According to GGA-PBEsol, monoclinic Sr2TeSeO6 (Pm, no. 6) has a mean first-shell distance ⟨R⟩ for the Sr site of 2.702 Å.